{"formula": "Mo2As3", "sg": "C2/m", "xc": "a learned potential, on a structure that the potential relaxed and DFT didn't", "MLIP-relaxed volume (no DFT relaxation) [Å³ per atom]": 17.91, "MLIP formation energy (MLIP-relaxed structure, no DFT relaxation) [eV atom⁻¹]": -0.152, "MLIP energy above competing phases (MLIP-relaxed structure, no DFT relaxation) [meV/atom]": 171}
{"formula": "Al4MoTi4Li", "sg": "P4/m", "xc": "r2SCAN meta-GGA", "V/N [Å³ per atom]": 15.9}
{"formula": "FeMnSbO6", "sg": "P312", "xc": "r2SCAN+U", "E_form [eV atom⁻¹]": -1.68}
{"formula": "FeVO5P", "sg": "C2/c", "xc": "r2SCAN+U", "E_form [eV atom⁻¹]": -2.33}
{"formula": "ZnAg2F4", "sg": "I4/mmm", "xc": "HSE06 hybrid DFT", "calculated energy gap [eV]": 2.98}
{"formula": "Al8Fe9Ce2", "sg": "R-3m", "xc": "DFT (PBE)", "net magnetization [Bohr magnetons per atom]": 0.83}
{"formula": "EuLi2GeS4", "sg": "I-42m", "xc": "DFT (PBE)", "calculated density [g/cm^3]": 3.66, "energy above the lowest-energy combination of other phases [meV/atom]": -13, "cohesive energy Ec [eV atom⁻¹]": 3.88, "measured": "density 3.694 g/cm³ (tetragonal, 173 K, calculated from X-ray cell)"}
{"formula": "Ba3AsTe", "sg": "Fddd", "xc": "r2SCAN meta-GGA", "net magnetization [Bohr magnetons per atom]": 0.19}
{"formula": "PdMg4O5", "sg": "C2/m", "xc": "DFT (PBE)", "net magnetization [Bohr magnetons per atom]": 0.00}
{"formula": "MnNi2S2", "sg": "P-3m1", "xc": "r2SCAN+rVV10", "net magnetization [Bohr magnetons per atom]": 0.62}
{"formula": "AgNaCs2Cl6", "sg": "I4/mmm", "xc": "HSEsol", "calculated energy gap [eV]": 1.30}
{"formula": "PbPtCa6N2", "sg": "Fm-3m", "xc": "r2SCAN meta-GGA", "K0 [GPa]": 62}
{"formula": "La2Au2Cd", "sg": "P4/mbm", "xc": "r2SCAN meta-GGA", "calculated density [g/cm^3]": 9.77, "energy above the lowest-energy combination of other phases [meV/atom]": -5, "cohesive energy Ec [eV atom⁻¹]": 3.96, "total DOS at the Fermi energy [per eV per atom]": 0.81}
{"formula": "Os2BaLi2O7", "sg": "I4/mmm", "xc": "r2SCAN linear response, Monte Carlo", "T_N (linear response) [K]": 616}
{"formula": "Hg3Tl10Cl16", "sg": "I4/m", "xc": "r2SCAN+rVV10", "calculated minimum direct band gap [eV]": 2.73}
{"formula": "OsTa3", "sg": "I4/mmm", "xc": "DFT (PBE)", "net magnetization [Bohr magnetons per atom]": 0.00}